Calculations on Ga2NiTi2 [P4/mbm] with r2SCAN yield a d_NN(Ni–Ga) of 2.36 Å and a d_NN(Ti–Ga) of 2.58 Å.